First-principles data

compound  symmetry  case  functional  calculated widest gap near the Fermi level [eV]  calculated gap between filled and empty levels [eV]
ordered In<sub>0.5</sub>Al<sub>0.5</sub>P<sub>0.5</sub>As<sub>0.5</sub>  R3m  Sn<sub>In</sub>, sublattice concentration 1/7  revTPSS  1.189  0.000